Formula & Space group & Case & Theory & Calculated E_gap [eV] \\
\hline
hexagonal Ti₃Mo₃Ge₂Si & P6̄2m & under uniaxial strain of +2% in the [0001] direction, other dimensions fixed & HSE06 & 0.00 \\
tetragonal Sc₂HfLi intermetallic & P4/mmm & - & r2SCAN+SOC & 0.00 \\